Calculated properties

compound & space group & functional & result \\
\hline
Co5Y2B4 & Fmmm & r²SCAN & Vzz(Y) 10.0 ×10²¹ V/m²; EFG asymmetry (Y) 0.87; Vzz(B) 0.65 ×10²¹ V/m²; EFG asymmetry (B) 0.42; B quadrupolar coupling magnitude 0.634 MHz; highest NQR transition frequency for B 0.326 MHz \\
InCe2K2S6 & C2/m & r2SCAN+rVV10 & Vzz(K) -1.75 ×10²¹ V/m²; EFG asymmetry (K) 0.04; K quadrupolar coupling magnitude 2.55 MHz; highest NQR transition frequency for K 1.28 MHz; Vzz(In) -5.35 ×10²¹ V/m²; EFG asymmetry (In) 0.14 \\